HSE06 (relaxed in HSE06) gives interstitial H in amorphous In-Y-O with an In/Y atomic ratio of 5/1 (remark: a learned potential made the glass; not checked against measurements; some of its traps are shallow in r2SCAN, and may ionise in a larger cell) a standard deviation over sites of the energy as a hydroxyl beside two trapped electrons less that as a hydride (charge -1) of 0.36 eV.
HSE06 ΔSCF on r2SCAN+rVV10 geometries gives a surface F atom (bonded to 3 Zn; 3.0 Å below the adsorbate-free surface's top heavy atom) beside reacted HF (split into F (on Zn) and H (on O)) on fluorinated wurtzite ZnO(10-10) slab, 11.9 F per nm² (coverage 0.75 per nm²) (remark: its lab check passed, but had no case like this; the surface is metastable, as it has a lower form; other products may be lower) a core-level F 1s binding energy (from the vacuum level of the adsorbate-free surface, calibrated to one measured line) of 691.51 eV.